silicon-I, Ge interstitial, charge +1, spin 1/2, about C3v symmetry, nucleus: Si with 4 Si at 2.38 to 2.40 Å and 1 Ge at 2.71 Å, 2.71 Å from the atom with the most spin
functional: r²SCAN on HSE06 geometries
remark: this charge is never the stable one; probably depends on the cell's size; the isotropic part lacks core polarization
isotropic ²⁹Si hyperfine parameter A_iso: -127 MHz
²⁹Si dipolar hyperfine coupling T (A∥ = a_iso + 2T): 1.34 MHz

4H-silicon carbide, vacant Si site next to the F interstitial, 4H polytype, charge -2, spin 1/2, on the quasi-cubic site of Si, about Cs symmetry, nucleus: Si with 4 C at 1.83 to 1.90 Å, 1.83 Å from the atom with the most spin
functional: HSE06
remark: the isotropic part lacks core polarization
isotropic ²⁹Si hyperfine parameter A_iso: 33.1 MHz
²⁹Si dipolar hyperfine coupling T (A∥ = a_iso + 2T): 1.13 MHz

α-quartz silica, substitutional Nb impurity at the Si site, charge -1, spin 1, about C2 symmetry, nucleus: Si with 4 O at 1.58 to 1.63 Å, 3.17 Å from the atom with the most spin, mean of 2 alike
functional: HSE06
remark: the isotropic part lacks core polarization
isotropic ²⁹Si hyperfine parameter A_iso: -10.7 MHz
²⁹Si dipolar hyperfine coupling T (A∥ = a_iso + 2T): -0.87 MHz

β-silicon nitride, substitutional Al impurity at the Si site, charge 0, spin 1/2, about Cs symmetry, nucleus: Si with 4 N at 1.72 to 1.74 Å, 4.31 Å from the atom with the most spin, mean of 2 alike
functional: PBEsol on HSE06 geometries
remark: the isotropic part lacks core polarization
isotropic ²⁹Si hyperfine parameter A_iso: 1.59 MHz
²⁹Si dipolar hyperfine coupling T (A∥ = a_iso + 2T): -0.09 MHz